Simulation summary

| Crystal | Symmetry | Functional | Isotropic Eliashberg T$_c$ [K] | experiment |
|---|---|---|---|---|
| hexagonal NbBe$_5$ | #191 | isotropic Eliashberg theory in PBEsol | 2.3 | - |
| LuPtAu | I4mm | isotropic Eliashberg theory in PBEsol | 0.0 | - |
| ScHfBeAl3 | R-3m | isotropic Eliashberg theory in PBEsol | 0.2 | - |
| cubic NaBa | #221 | isotropic Eliashberg theory in PBEsol | 0.0 | - |
| LiRh3 | Imm2 | isotropic Eliashberg theory in PBEsol | 0.3 | - |
| trigonal Pb$_2$InTe$_3$ | #164 | isotropic Eliashberg theory in PBEsol | 4.5 | - |
| rhombohedral CaTi$_3$N$_4$ | #166 | isotropic Eliashberg theory in r2SCAN | 5.2 | - |
| hexagonal Pt$_2$CdBi | #187 | isotropic Eliashberg theory in PBEsol | 0.0 | - |
| ScRhCu3Zn | R3m | isotropic Eliashberg theory in PBEsol | 0.4 | - |
| tetragonal NaSn | #123 | isotropic Eliashberg theory in PBEsol | 2.1 | - |
| cubic LiCuBe$_2$ | #225 | isotropic Eliashberg theory in PBEsol | 1.5 | - |
| cubic LaIn$_3$ | #221 | isotropic Eliashberg theory in PBEsol | 0.6 | superconducting temperature 0.71 K (L1_2) |